Simulation summary

PBEsol gives NiIrSi [F4̄3m] (fixed CoNiSi cell) an average nearest-neighbor distance of 2.291 angstrom and a mean distance between the iridium site and the 4 closest atoms of 2.291 angstrom. PBEsol gives RuW [Fd3̄m] an E_form of 0.14 eV per atom. PBE gives L12 TaIr3 [Pm-3m] an electronic density of states near the Fermi level (within about 0.2 eV) of 0.373 states/eV per atom, an avg. Fermi velocity vF of 5.905 10⁵ m/s, a polycrystalline shear modulus in the Voigt-Reuss-Hill approximation of 207.9 GPa, an E_Hill of 514.6 GPa, an elastic modulus C11 of 533.5 GPa and an elastic modulus C12 of 223.5 GPa. LDA predicts that β-Mg2P2O7 [C2/m] (remark: doubtful: it includes the strain energy of another functional's geometry) has an E_form of -2.76 eV per atom. LDA gives NiMnCoFe [Pmmm] (uniaxial strain ∥ [100]: +1%) an electronic density of states near the Fermi level (within about 0.2 eV) of 1.519 states/eV per atom, an avg. Fermi velocity vF of 2.351 10⁵ m/s, a near-EF spin polarization of 37.95 % and a max. atomic spin moment ms of 1.610 μB. PBEsol predicts that zirconium disulfide [P2₁/c] has a d_avg (S site to first-shell neighbours) of 2.595 angstrom. LAK gives WTiO₅ [Pmc2₁] a CBM effective mass of 0.98 m_0. PBEsol predicts that Li2MnO2 [P-3m1] has an E_form of -1.62 eV per atom. mBJ gives Hg₄S₃Te [Cm] (at 4 GPa) a calculated band gap of 0.34 eV. LDA predicts that HfSi2N4 [Pm] (-1% uniaxial strain along [010]) has a strain energy of 1.335 meV atom⁻¹ and a uniaxial tensile stress (negative in compression) of -3.506 GPa. PET-OMAD-S (machine-learned potential) predicts that SnZnTi₄N₂ [P6̄m2] (-1% biaxial strain parallel to (0001)) has a strain energy of 2.492 meV atom⁻¹ and an average in-plane normal stress (+ tensile, − compressive) of -3.131 GPa. LDA gives TiWSSe₃ [P3m1] (-3% biaxial strain parallel to (0001)) an electronic density of states near the Fermi level (within about 0.2 eV) of 0.292 states/eV per atom. r2SCAN predicts that CaPd2As2 [I4/mmm] has a mean atomic volume of 19.0 Å³ per atom. LAK gives Ti₅C₂N₃ [C2/m] (remark: doubtful: it includes the strain energy of another functional's geometry) an E_form of -1.51 eV per atom. PBE gives Zn₆HgCdS₈ [P3m1] (shear strain of +2.25% between the [112̄0] and [11̄00] directions) a direction-averaged hole mass mh (harmonic mean) of 0.506 m_0. HSE06@PBE gives HgCdS2 [P63mc] a calculated lowest direct bandgap of 1.121 eV. r2SCAN predicts that YGa₃N₄ [P4̄3m] has a calculated band gap of 1.80 eV. MACE-MPA-0+D3(BJ) (machine-learned potential) gives Mg2TiGeO6 [R3] (-1% uniaxial strain along [0001]) a mean atomic volume of 10.1 Å³ per atom. mBJ predicts that Pb₅SSe₄ [Immm] (uniaxial strain ∥ [001]: +3.6%) has a CBM effective mass of 0.20 m_0. WC predicts that HgCs₂PBr₆ [P4/mmm] (remark: doubtful: it includes the strain energy of another functional's geometry) has an E_form of -1.19 eV per atom. PET-MAD-S 1.6 (machine-learned potential) predicts that GaScY₂N₄ [P2/m] (remark: without LO-TO splitting) has an ω_max(Γ) of 624 cm⁻¹. PBEsol predicts that C49 titanium disilicide [Cmcm] (+0.75% biaxial strain parallel to (001)) has a distance from Si to its farthest first-shell neighbor of 3.111 angstrom and a strain perpendicular to the (001) plane of -0.396 %. optB88-vdW gives W₂Se₃Te [P3m1] (uniaxial strain ∥ [112̄0]: -2%) (remark: doubtful) a CBM effective mass of 0.54 m_0. PBEsol predicts that Al₃Cu₂ [R3̄m] has a crystallographic density Dx of 4.961 g cm⁻³, an average nearest-neighbor distance of 2.556 angstrom, an a-axis lattice constant of 2.803 angstrom, a lattice constant c of 30.70 angstrom and a mean distance between the copper site and the 12 closest atoms of 2.683 angstrom.